First-principles data

Task: estimate the HSE06 on r2SCAN+rVV10 geometries result for a Pca2_1 Hf₀.₅Zr₀.₅O₂ (001) slab in vacuum (6 cation layers) (polar along c, alternating Hf/Zr cation planes, 26 Å² surface cell with 4 H₂O added per face, faces named after the polarization direction as cut) (remark: not checked against measurements; the film left that phase as it relaxed, and what it became depends on the search; some molecules are loosely bound and turn easily; sensitive to the arrangement of H; the k-mesh can miss a band edge).
Answer: ionisation energy (polarization's negative face) 7.50 eV and electron affinity (polarization's negative face) 2.61 eV